rhombohedral TiMo2B6 [R-3m, No. 166]
functional: PET-OMAD-S (machine-learned potential)
polycrystalline shear wave velocity: 5.164 km s⁻¹
elastic-constant Debye temperature T_D: 831.6 K

cubic Hf3TiN4 [Pm-3m, No. 221]
functional: PET-OMAD-S (machine-learned potential)
polycrystalline shear wave velocity: 3.577 km s⁻¹
elastic-constant Debye temperature T_D: 532.5 K